Computed values

At the r2SCAN+rVV10 level, Cl-for-Se substitution in a freestanding monolayer of GaSe (remark: a lower bound, as the guest's own compounds aren't counted; not checked against measurements) shows a defect formation energy in the neutral charge state, Ga-rich limit, Cl₂ gas as the Cl reservoir of -0.42 eV and a defect formation energy in the neutral charge state, Se-rich limit, Cl₂ gas as the Cl reservoir of 0.84 eV.
According to PBE0-D3(BJ), the gas-phase reaction GeH3(NH2) → GeH3 + NH2 has a reactant Ge-N distance to the leaving group of 1.839 Å, a total Wiberg-Mayer bond order to the dissociating ligand of 0.92, a relaxed force constant of the dissociating bond of 316 N/m, a QTAIM charge of the leaving ligand in the reactant of -0.53 e and a D_e to unrelaxed fragments of 359 kJ/mol.
According to rev-vdW-DF2, SiBr₄ adspecies on the Si termination of TaSi₂(101̄2) has a largest Br-Si bond length inside the adsorbate of 2.22 Å.
According to r2SCAN, a Ga atom (bonded to 4 O; 2.92 Å from the defect) at an O vacancy (charge 0; the missing O was bonded to 2 In and 1 Ga; nearest metals Ga at 1.8 Å, In at 1.8 Å, In at 2.7 Å, Ga at 2.9 Å and Zn at 3.3 Å) in amorphous InGaZnO4 of low density (5.53 g/cm³) (remark: not checked against measurements; a learned potential made the glass; with the core hole its sign may differ) has an initial-state gallium 1s core-electron binding energy minus its mean value in the film without defects of -0.01 eV and a change in the atom's initial-state Ga 1s binding energy on introducing the defect of 0.13 eV.
According to DD-r2SCAN, substitutional Cu on the Mg site in magnesium oxide MgO (energetically preferred configuration in each charge state) (remark: the supercell may bias an open shell's anisotropy; not checked against measurements) has a biaxial strain coefficient of the formation energy ((001) plane, tensile strain positive) in charge state +1, Fermi energy at the valence-band maximum of 28 meV/% and a strain derivative of the defect formation energy under uniaxial tension along [110], charge state +1, Fermi level at the VBM of 13 meV/%.
At the LAK on r2SCAN geometries level, an In atom (bonded to 5 O; 2.94 Å from the defect) at an O vacancy holding two H (charge +2; as one H on metal and a hydroxyl; the missing O was bonded to 2 Ga and 1 Zn; nearest metals Ga at 1.8 Å, Ga at 1.9 Å, Zn at 2.1 Å, Ga at 2.5 Å and Ga at 3.7 Å) in amorphous mixed oxide of indium, gallium and zinc in the atomic proportions 2:1:1 (remark: such values missed their lab check, which had only other elements; a learned potential made the glass) shows a ¹¹⁵In quadrupolar coupling constant C_Q of 202 MHz.
According to optB88-vdW//r2SCAN+rVV10, the reaction N-H* + SiMe2(C2H4CF3)(NMe2) → N-SiMe2(C2H4CF3)* + HNMe2 (SiMe2(C2H4CF3)(NMe2) = (dimethylamino)dimethyl(3,3,3-trifluoropropyl)silane) on a-Si₃N₄ surface bearing 4.3 NH₂ groups and 4.3 NH groups per nm² (1.16 nm² supercell) (remark: r2SCAN+rVV10 missed its lab check on barriers; its edge-sharing tetrahedra may be unusually reactive; one patch of a glass that a learned potential made; the slab has a lower form) has an E_a from the adsorbed state of 1.36 eV and a saddle-point energy relative to the isolated reactants of 0.30 eV.
At the r2SCAN level, a Zn atom (bonded to 4 O; 3.52 Å from the defect) at interstitial H (charge -1; as a hydroxyl; nearest metals Zn at 2.5 Å, Zn at 2.6 Å, Ga at 2.9 Å, In at 3.4 Å and Ga at 3.5 Å) in amorphous mixed oxide of indium, gallium and zinc in the atomic proportions 1:1:2 (remark: such values missed their lab check; a learned potential made the glass; metals trap two of the electrons, and in HSE06 such forms are almost never as stable as charge +1) shows a ⁶⁷Zn NQCC (C_Q) of -14.0 MHz and a η (EFG) of 0.53.
According to transition-state theory on r2SCAN+rVV10, the reaction WCl5 → WCl4* + Cl* on a-SiO₂ (4.1 OH/nm²) (in-plane cell area 1.45 nm², pressure of the gas 10 Pa) (remark: this method missed its lab check on sticking probabilities; one patch of a glass that a learned potential made; the slab has a lower form; with estimated vibrations) has a log10 of the net rate per site in s⁻¹ at 150 °C, ignoring competing reactions of -23.4, a log10 of the net rate per site in s⁻¹ at 250 °C, ignoring competing reactions of -19.0, a log10 of the net rate per site in s⁻¹ at 350 °C, ignoring competing reactions of -16.0 and a log10 of the net rate per site in s⁻¹ at 450 °C, ignoring competing reactions of -13.8.
At the r2SCAN+rVV10 level, the reaction SnH4(g) → SnH3* + H* (dissociative adsorption) at two neighbouring atoms of a step's edge (bare Si and bare Si) on 2×1-reconstructed Si(001) with unrebonded SB steps, otherwise H-terminated (4.73 nm² surface cell) shows a zero-point energy correction to the adsorption energy before reaction of 0.02 eV and a zero-point correction to ΔE_rxn, from the separated reactants to the product of 0.08 eV.
At the binary-encounter-Bethe (BEB) theory on Hartree-Fock orbitals with an ωB97M-V threshold level, gaseous Hf(EtCp)(NMe2) (name: (dimethylamido)(ethylcyclopentadienyl)hafnium) (remark: not checked against measurements; Hartree-Fock's electronic state may differ from DFT's; spin-contaminated) shows a total cross section for ionization by electron impact at 50 eV of 28.4 Å², a total cross section for ionization by electron impact at 70 eV of 29.6 Å², a total cross section for ionization by electron impact at 100 eV of 28.5 Å², a total cross section for ionization by electron impact at 200 eV of 22.3 Å², a total cross section for ionization by electron impact at 500 eV of 12.9 Å² and a total cross section for ionization by electron impact at 1000 eV of 7.82 Å².
At the ωB97M-V//PBE0-D3(BJ) level, the gas-phase reaction SeMeF → SeMe + F shows a bond dissociation enthalpy, ΔH_298 of 336.8 kJ/mol, a ΔG_rxn at 298 K and 1 bar of 301 kJ/mol, a ΔG_rxn at 500 K and 1 bar of 276 kJ/mol and a ΔG_rxn at 700 K and 1 bar of 251 kJ/mol.
At the r2SCAN+rVV10 level, wurtzite GaN with Gd on 33.3% of the cation sites ((0001) film at -1% biaxial strain, one quasi-random Ga32Gd16N48 cell, single domain) shows an electronic (clamped-ion) part of the piezoelectric coefficient e33 of -0.93 C m⁻², an e33^int of 2.24 C m⁻² and a clamped-ion elastic modulus C33 of 343 GPa.
At the PBEsol (partly with r2SCAN force constants) + Boltzmann transport (3- and 4-phonon scattering) level, BN (space group F4̄3m) (remark: only informally compared with measurements) shows a κ_L (300 K, isotopically pure) of 1850 W/m·K.
At the ωB97M-V/C-PCM//B3LYP-D4 level, the aqueous cleavage of the Si-O bond of Si(CH(CH3)2)(OH)2-OSiH3 (a cluster model of a low-k film or a silane's monolayer) by water (helped by H3PO4) (3 additional explicit water molecules, 1 M etchant, associative mechanism) (remark: this method missed its lab check) shows a reactant-complex free energy at 25 °C, referenced to the free reactants of 11.1 kJ/mol, a G_rel of the Si–O bond-forming, H-transfer transition state TS1 (25 °C, zero at separated reactants) of 111.1 kJ/mol, a relative Gibbs energy of the intermediate adduct (25 °C, separated reactants taken as zero) of 103.8 kJ/mol and a relative Gibbs energy of the post-reaction complex (25 °C, separated reactants as zero) of 57.7 kJ/mol.
At the r2SCAN+rVV10//rev-vdW-DF2 level, the reaction Ru(Me-amd)* → Ru(CH3NC(CH2)NCH3)* + H* on Ru(10-11) (Me-amd: N,N'-dimethylacetamidinate) (remark: this method puts whole depositions too far uphill) shows a ΔE_r (each adsorbed species calculated separately) of -0.39 eV.
At the r2SCAN+rVV10 level, a surface O atom (bonded to Ge, and to Mo of the adsorbate; level with the adsorbate-free surface's top heavy atom) beside the adsorbed product of the step O-H* + MoO2Cl2 → O-MoO2Cl* + HCl on OH- and H-passivated Ge(100)-2×1 (one of each per dimer, OH lining one side of the row and H the other) (adsorbed at a surface density of 0.78 × 10¹⁴ per cm²) (remark: the product may have lower forms) shows an O–Ge bond length of 1.83 Å and an O–Mo(ads) bond length of 1.85 Å.
According to PBEsol, Pd3Bi2Se2 (space group C2/m) (r2SCAN structure, axes c < b < a) has a ρλ (constant λ, from direction-averaged σ) of 25.5 ×10⁻¹⁶ Ω m².
At the RPBE//r2SCAN+rVV10 level, the reaction Al(CH3)2* → AlCH3* + CH3* (decomposition of an adsorbed fragment; the group's CH3 moves to a surface Ga atom that is three or more bonds from its site, and its Al atom bonds to a surface N atom that is two bonds from its site) at two bonded surface atoms (Ga-H and N-Al(CH3)2) on GaN (101̄0) surface, otherwise clean (1.32 nm² surface cell) (remark: not checked against measurements) shows an energy of the products relative to the reactants of -0.49 eV.
According to LDA, monolayer α-In₂Se₃ (at -1% biaxial strain, in a form that is polar, but stacked as AbBaC, on the polar form's lattice) (remark: not checked against measurements) has an energy relative to the polar form of 12.83 meV per 5-atom cell.
At the LAK ΔSCF on r2SCAN geometries level, the O atom (of those within 4 Å) whose 1s level changes most at an O vacancy holding one H (charge +1) in amorphous mixed oxide of indium, gallium and zinc in the atomic proportions 1:3:6 (remark: not checked against measurements; a learned potential made the glass; some sites include a lasting rearrangement of the glass) shows a 1-standard-deviation spread of the O 1s XPS chemical shift over 12 sites of 0.42 eV.
At the rev-vdW-DF2 level, the surface reaction CH₂CH₂OH_ads → CH₂CHOH_ads + H_ads on single-crystal Co(0001) (remark: not checked against measurements) shows a ΔE_r (each adsorbed species calculated separately) of -0.39 eV.
At the RPBE//rev-vdW-DF2 level, CH₃OH(a) → CH₃(a) + OH(a) on Rh(111) precovered with 9.9 × 10¹⁴ CO/cm² (surface cell area 1.01 nm²) (remark: the barrier may be too high, as the path starts above the reactants' lowest state) shows an E_TS − E(separately adsorbed products) of 1.32 eV, a transition-state energy referenced to the vapour-phase reactant of 2.78 eV and a TS energy shift, covered minus clean surface, gas-referenced of 0.81 eV.
At the scalar-relativistic Hartree-Fock level, an isolated pair of neutral Ni and As atoms (lowest electronic state found, relative to the separate atoms) (remark: not checked against measurements) shows a pair interaction energy at an interatomic distance of 1.2 Å of 39.86 eV, a pair interaction energy at an interatomic distance of 1.3 Å of 26.15 eV, a pair interaction energy at an interatomic distance of 1.4 Å of 17.63 eV, a pair interaction energy at an interatomic distance of 1.5 Å of 11.68 eV, a pair interaction energy at an interatomic distance of 1.6 Å of 7.820 eV and a pair interaction energy at an interatomic distance of 1.8 Å of 3.661 eV.
According to ωB97M-V//ωB97X-D3(BJ), the gas-phase dissociation BH2(OtBu) → BH2 + OtBu (remark: not checked against measurements) has a bond dissociation energy at 0 K of 6.06 eV.
According to PBE0-D3(BJ)//ωB97X-D3(BJ), the gas-phase electron-impact dissociative ionization IrCl₂(OH) + e⁻ → Cl⁺ + IrCl(OH) + 2e⁻ (remark: not checked against measurements; a ground state's spin is unsure) has a 0 K thermochemical limit for the reaction of 15.77 eV.
At the rev-vdW-DF2 level, solid In(C7H9O2)3 (C7H9O2 has SMILES CC(=O)C1=C([O-])CCC1) (hypothetical molecular crystal isostructural with its aluminum counterpart, space group P21/c, 4 formula units per primitive cell) shows a calculated density of 1.638 g/cm3 and a unique-axis length of 15.727 Å.
At the ωB97M-V//ωB97X-D3(BJ) level, dissociative electron attachment to gas-phase CH₃CF₃ yielding CH₃CF₂⁻ + F (parent molecule: 1,1,1-trifluoroethane) (remark: not checked against measurements) shows a 0 K thermochemical limit for the reaction of 4.72 eV.
According to r2SCAN+rVV10, a free-standing (1̄01) slab of monoclinic (P21/c) HfO₂ with 8 cation layers (NH₃ adsorbed on both faces, 1 per 35 Å² on each) (remark: not checked against measurements; sensitive to the arrangement of H) has a mean cation Bader charge Q_B in cation layer 7 from the higher-vacuum-level side of 2.65 e and a mean cation Bader charge Q_B in cation layer 8 from the higher-vacuum-level side of 2.59 e.
At the r2SCAN molecular dynamics level, one impact of a neutral 25 eV He atom on clean W(100) (incidence along the surface normal, impact parameter 0.77 Å with respect to first-layer W and 1.23 Å with respect to W at 1.5 Å depth, surface temperature 0 K, depth counted downward from the top host atom) (remark: one trajectory, not a mean) shows a projectile KE after 12.6 fs of 20.24 eV, a projectile KE after 14.6 fs of 20.64 eV, a projectile KE after 18.5 fs of 1.52 eV, a projectile KE after 20.1 fs of 13.82 eV, a projectile KE after 27.5 fs of 16.64 eV and a projectile KE after 31.7 fs of 21.14 eV.
According to a mean-field microkinetic model on optB88-vdW//rev-vdW-DF2 (worse than guessing on published processes), plasma-free ALD of Ir metal on Ir(111) by successive pulses of IrCl(CO)₃, O₂ and H₂ (doses: 10 Pa for 2 s then 100 Pa for 10 s then 100 Pa for 10 s, with 5 s purges) (remark: this model missed its lab check; the model has no sink for the precursor's carbon, so any that stays limits growth; unlimited, CVD-like growth from an endless supply of gas; the outcome rests on a by-product's vapour pressure, which is very unsure) has a net per-cycle Ir growth at 400 °C of 2000 atoms/nm².
According to r2SCAN-D4//ωB97X-D3(BJ), the gas-phase dissociative electron attachment e⁻ + BuPO3H2 → CH3CHCH2CH2P(O)(OH)2⁻ (rearranged) + H (parent molecule: butylphosphonic acid) (remark: not checked against measurements) has a 0 K thermochemical limit for the reaction of 0.78 eV.